First-principles data

Calculations on GeO4Sn2 in P2_1/c with hybrid DFT (HSE06) yield a formation energy of -1.4 eV per atom. With DFT (r2SCAN), we obtain for silver mercury ruthenium oxide (AgHgRu2O7) in Imma a formation energy of -0.8 eV per atom. With DFT (r2SCAN), we obtain for Mg3Pt3Au2Be in P-62m a formation energy of -0.7 eV per atom. Calculations on Nb3Ru4Al8 in Fm-3m with DFT (r2SCAN) yield a formation energy of -0.6 eV per atom. With DFT (r2SCAN), we obtain for W2CoIr3 intermetallic in P2_1/m a formation energy of -0.2 eV per atom. With r2SCAN+rVV10, we obtain for Bi16CrGdGe14Te48 in P31m a formation energy of -0.2 eV per atom. With DFT (PBEsol), we obtain for Ti2Ir3Ga intermetallic in C2/m a formation energy of -0.8 eV per atom. Calculations on niobium tungsten boride (Nb2WB2) in P4/mbm with DFT (PBEsol) yield a formation energy of -0.7 eV per atom. With r2SCAN+U, we obtain for yttrium iron oxide (YFe2O5) in Pmmn a formation energy of -2.2 eV per atom. With r2SCANh, we obtain for K2Li2BaNiAs2S2 in Pmma a formation energy of -1.2 eV per atom. Calculations on Hf2Nb3BeGeSi2 in Pnma with DFT (PBEsol) yield a formation energy of -0.7 eV per atom. Calculations on zinc platinum oxide (ZnPt2O6) in P4_2/mnm with DFT (r2SCAN) yield a formation energy of -0.7 eV per atom. With DFT (r2SCAN), we obtain for gadolinium vanadium oxide (GdVO4) in Ia-3d a formation energy of -3.1 eV per atom. Calculations on Li6MgSiAs4 in I-42m with DFT (r2SCAN) yield a formation energy of -0.7 eV per atom. With DFT (r2SCAN), we obtain for AsBi3O7 in R3m a formation energy of -1.3 eV per atom. Calculations on Bi15GdSSe16Te15 in P1 with r2SCAN+rVV10 yield a formation energy of -0.4 eV per atom. Calculations on Ba2C12K3La3Pt4Zn4 in P-3m1 with r2SCAN+rVV10 yield a formation energy of -0.4 eV per atom. With r2SCAN+rVV10, we obtain for FeSb2Se4 in C2/m a formation energy of -0.3 eV per atom. Calculations on F48GaPt7ScSr7 in P1 with DFT (r2SCAN) yield a formation energy of -2.7 eV per atom. With DFT (r2SCAN), we obtain for N4Si3 in C2/m a formation energy of -1.2 eV per atom. Measurements on N4Si3 (phase not stated) find a formation enthalpy of -787.8 kJ/mol (298.15 K). With r2SCAN+rVV10, we obtain for cesium rubidium lithium telluride (Cs2RbLi2Te2) in I4/mmm a formation energy of -1.0 eV per atom. With DFT (r2SCAN), we obtain for tetragonal FeZr2 a formation energy of 0.0 eV per atom. Calculations on zirconium molybdenum oxide (ZrMoO5) in C2/c with DFT (r2SCAN) yield a formation energy of -2.7 eV per atom. With DFT (r2SCAN), we obtain for Ir4Zn3Ga intermetallic in Im-3m a formation energy of -0.3 eV per atom. With r2SCAN+rVV10, we obtain for Al2Cl12Ga2HgS16Zn15 in P-4 a formation energy of -1.1 eV per atom. With DFT (r2SCAN), we obtain for RuBe3 intermetallic in P6_3/mmc a formation energy of -0.3 eV per atom. Calculations on Ba2PtO3 in Immm with r2SCAN+rVV10 yield a formation energy of -2.2 eV per atom. Calculations on La3Cu4Sn4 intermetallic in Immm with DFT (r2SCAN) yield a formation energy of -0.6 eV per atom. Calculations on rubidium hafnium nitride (RbHf3N4) in R3m with DFT (PBEsol) yield a formation energy of -1.4 eV per atom. With DFT (r2SCAN), we obtain for RbLiHfO3 in C2/c a formation energy of -2.8 eV per atom. With r2SCAN+rVV10, we obtain for AlIr2NaNi2RbSi3 in P4mm a formation energy of -0.4 eV per atom. With r2SCANh, we obtain for orthorhombic Ba2In2O5 a formation energy of -2.3 eV per atom.